Computed values

1. thortveitite (Sc2Si2O7), Ru_Si, site fraction 1/8: DD-r2SCANH calculated largest eigenvalue gap in the neighborhood of the Fermi level 4.546 eV, calculated HOMO-LUMO gap 4.546 eV
2. Mg4Zn3O7 (R3m, rhombohedral): MACE-MPA-0 (machine-learned potential) Hill-averaged shear modulus G_H 81.64 GPa, Young's modulus (Voigt–Reuss–Hill average) 209.4 GPa, elastic modulus C11 293.1 GPa, elastic modulus C12 100.9 GPa, elastic modulus C13 87.61 GPa, elastic modulus C33 306.4 GPa
3. SrPtAs (11-20) surface (P-6m2, hexagonal), film 8.5 angstroms in thickness: HSEsol E_vac − E_F 3.69 eV
4. ZrNbSb (I4/mmm), (001) surface, 7.4 Å film: mBEEF calculated bandgap 0.00 eV
5. La5InTe4 (I4/m), S substituting for Te, 1 in 16: DFT-LDA (remark: doubtful: it includes the strain energy of another functional's geometry) substitution energy -0.99 eV
6. orthorhombic Bi2SiO5 (Cmc21, orthorhombic): GGA-PBEsol volume per atom 13.8 A^3/atom
7. Cu2CdGeSeTe3 (010) surface (Cm, monoclinic), film 12.8 angstroms in thickness: PET-OMat-S (machine-learned potential) E_surf 0.41 J/m^2
8. Ta3B2 (P4/mbm, tetragonal), Ir_Ta (6-fold site), site fraction 1/18: DFT-LDA (remark: doubtful: it includes the strain energy of another functional's geometry) substitution energy 1.76 eV
9. VW2Si6 (001) surface (C222, orthorhombic), film 19.3 angstroms in thickness: GGA-PBEsol electronic density of states near the Fermi level (within about 0.2 eV) 0.408 states/eV per atom
10. CoNiB (010) surface (Fdd2, orthorhombic), film 9.2 angstroms in thickness: r2SCAN-L E_vac − E_F 5.22 eV
11. Sr2NiO3Cl (P4/nmm), (100) surface, 7.6 Å film: HSE largest single-site spin moment (m_max) 1.064 μB
12. TiVO4 (010) surface (Imm2, orthorhombic), film 9.4 angstroms in thickness: LDA+U magnetic moment per atom 0.17 μB per atom
13. Sr3Al2SnO9 (P-3m1), Si substituting for Al, 25% Si: r²SCAN lattice parameter a 5.456 angstrom, lattice constant c 6.711 angstrom, average distance from the dopant site to its 6 nearest neighbors 1.810 angstrom, ΔV_atom/V_atom -1.875 %
14. Y3AuZn2 (P-3m1, trigonal), Ni_Au, site fraction 1/6: PET-OMat-S (machine-learned potential) substitution energy 0.99 eV
15. CoPt2Ni9 (P-3m1): MACE-MPA-0 (machine-learned potential) formation enthalpy -0.03 eV atom⁻¹
16. CsSrBr3 (R-3, rhombohedral): DD-r2SCANH calculated largest eigenvalue gap in the neighborhood of the Fermi level 7.532 eV, calculated HOMO-LUMO gap 7.532 eV
17. YGe2NbO6 (Amm2, orthorhombic): r²SCAN CBM effective mass 0.68 m₀
18. Mg4FeRh5 (101) surface (P4/mmm, tetragonal), film 6.0 angstroms in thickness: r²SCAN mean nearest-neighbour (NN) spacing 2.585 angstrom, vertical distance between the film's topmost and bottommost nuclei 5.761 angstrom, minimum interatomic distance 2.463 angstrom
19. VO2 (Cmcm), (100) surface, 8.4 Å film: r²SCAN E_vac − E_F 5.43 eV; vs measured: VO2 (P21/c): work function 4.81 eV
20. Ba7Sr4Ca (P-3m1): r²SCAN lattice parameter a 6.962 angstrom, lattice constant c 17.05 angstrom, density ρ 3.136 g/cm^3, mean nearest-neighbour (NN) spacing 4.217 angstrom, minimum interatomic distance 4.190 angstrom
21. In3Ga3AsP5 (Pm, monoclinic): r²SCAN volume per atom 24.5 A^3/atom
22. GeBi4Te7 (P-3m1), Er substituting for Bi (site 2 of 2), 1 in 12: mBEEF (remark: doubtful) M_tot per cell 2.856 μB, largest single-site spin moment (m_max) 2.611 μB
23. Ti4CrAlN2 (P-6m2, hexagonal): r²SCAN lattice parameter a 2.966 angstrom, lattice constant c 13.64 angstrom, density ρ 4.768 g/cm^3, mean nearest-neighbour (NN) spacing 2.260 angstrom, minimum interatomic distance 2.070 angstrom
24. TaIr5Al4 (P4/mmm, tetragonal), neutral Ta_Al (site 1 of 2), pure-element reservoirs, 40-atom supercell: HSE (remark: doubtful: it includes the strain energy of another functional's geometry) energy of formation 1.27 eV